* Na2MgCl4 in Cmmm, #65: PBEsol (remark: without LO-TO splitting) ω_max(Γ) 305 cm⁻¹
* TiMo3 in P4/mmm: PET-OMAD-S (machine-learned potential) (remark: without LO-TO splitting) ω_max(Γ) 300 cm⁻¹
* SnNbAsO6 in P312, #149: MACE-MPA-0 (machine-learned potential) (remark: without LO-TO splitting) ω_max(Γ) 682 cm⁻¹
* Sc6O in P-31m, at 1 GPa: r2SCAN (remark: without LO-TO splitting) ω_max(Γ) 368 cm⁻¹
* Heusler MnCo2Si in Fm-3m, -1% biaxial strain in the (001) plane: r2SCAN (remark: without LO-TO splitting) ω_max(Γ) 334 cm⁻¹
* ZrPd3Au2 in Cmmm, #65, ε_biax = +2% in the (001) plane, all other strains zero: HSE06 (remark: without LO-TO splitting) ω_max(Γ) 179 cm⁻¹
* Pd2Al in Cmc21, on the lattice of Au2Al: PBEsol (remark: without LO-TO splitting) ω_max(Γ) 252 cm⁻¹
* PtCo3Al4 in P4/mmm, #123: PBEsol (remark: without LO-TO splitting) ω_max(Γ) 406 cm⁻¹
* SnAgGe in F-43m, #216, in the SnPtGe lattice: SOGGA (remark: without LO-TO splitting) ω_max(Γ) 171 cm⁻¹
* Zn3TeN4 in I-42m: PET-OMat-S (machine-learned potential) (remark: without LO-TO splitting) ω_max(Γ) 644 cm⁻¹
* Ag3VSe4 in P-43m, #215: r2SCAN (remark: without LO-TO splitting) ω_max(Γ) 307 cm⁻¹
* ZrNi2Cu in P4/mmm, #123: MACE-MPA-0 (machine-learned potential) (remark: without LO-TO splitting) ω_max(Γ) 223 cm⁻¹